[r2SCAN+rVV10] monoclinic KPb2CeSe4 (P2/m, monoclinic): magnetic moment = 0.00 μ_B/atom
[r²SCAN] monoclinic Pd8Pt2Cu (C2/m, monoclinic): magnetic moment = 0.22 μ_B/atom
[r2SCAN+U] tavorite LiMn(PO4)F: magnetic moment = 0.00 μ_B/atom
[r2SCAN+rVV10] monoclinic CrMo2Te2Se4 (Pc, monoclinic): magnetic moment = 0.00 μ_B/atom
[r2SCAN+U] MgMnSbO6 (P-31c): magnetic moment = 0.22 μ_B/atom
[r2SCAN+U] MnNpCl5 (C2/c): magnetic moment = 0.00 μ_B/atom
[r2SCAN+U] trigonal NiSnTeO6 (P-31c, trigonal): magnetic moment = 0.00 μ_B/atom
[r2SCAN+rVV10] In2VTe4 (P-3m1): magnetic moment = 0.00 μ_B/atom
[r²SCAN] tetragonal Fe2RhAu (P4/mmm, tetragonal): magnetic moment = 1.80 μ_B/atom
[r2SCAN+U+rVV10] monoclinic HgV2Cl4 (C2/m, monoclinic): magnetic moment = 0.00 μ_B/atom
[r²SCAN] orthorhombic Ni14ZnGa (Amm2, orthorhombic): magnetic moment = 0.53 μ_B/atom
[r2SCAN+U] monoclinic K3UO4 (P2/c, monoclinic): magnetic moment = 0.00 μ_B/atom
[r²SCAN] hexagonal Gd3ZnAlS7 (P63, hexagonal): magnetic moment = 0.00 μ_B/atom
[r²SCAN] Na3CrZr2S6 (C2/m): magnetic moment = 0.25 μ_B/atom
[r²SCAN] cubic MgFeRh2 (Fm-3m, cubic): magnetic moment = 1.10 μ_B/atom
[r²SCAN] orthorhombic TiMo2Cr2 (Cmcm, orthorhombic): magnetic moment = 0.17 μ_B/atom
[r²SCAN] tetragonal Ca2CoRu3Ge4 (P-4m2, tetragonal): magnetic moment = 0.00 μ_B/atom
[r2SCAN+rVV10] tetragonal Tl3Re2OCl10 (I4/mmm, tetragonal): magnetic moment = 0.00 μ_B/atom
[r²SCAN] tetragonal V3MnRu2 (P4/mmm, tetragonal): magnetic moment = 0.16 μ_B/atom
[r²SCAN] monoclinic Y4ScIn (P21/m, monoclinic): magnetic moment = 0.25 μ_B/atom
[r²SCAN] rhombohedral AlRhO2 (R-3m, rhombohedral): magnetic moment = 0.10 μ_B/atom
[r²SCAN] rhombohedral La3EuZr4O14 (R-3m, rhombohedral): magnetic moment = 0.27 μ_B/atom
[r²SCAN] tetragonal Zr5Fe2Bi (I4/mcm, tetragonal): magnetic moment = 0.00 μ_B/atom
[r2SCAN+U] monoclinic NiNbO4 (C2/m, monoclinic): magnetic moment = 0.17 μ_B/atom